{"formula": "Sr4Ir2CoPt", "sg": "Pm", "xc": "TM", "density of electronic states g(E) within roughly 0.4 eV on either side of the Fermi level [states/eV per atom]": 0.736, "spin polarization near the Fermi level [%]": -28.06, "highest spin moment of any atom [μB]": 1.422}
{"formula": "(100)-oriented Sc5In2Al surface", "sg": "I4/mmm", "case": "8.9 Å film", "xc": "HISS", "calculated band gap [eV]": 0.00}
{"formula": "TiNiCu2", "case": "thin (010)-oriented layer, about 8 Å thick (on the ordered crystal's own axes), with Co for the outermost Cu", "xc": "PBEsol", "⟨d_NN⟩ [Å]": 2.323, "thickness between the outermost atoms [Å]": 5.915, "nearest-neighbor distance between a substituted site and the rest of the film [Å]": 2.252}
{"formula": "ScAgF4", "sg": "P21/c", "xc": "AM05", "reciprocal of the direction-averaged inverse hole effective mass [m₀]": 2.788}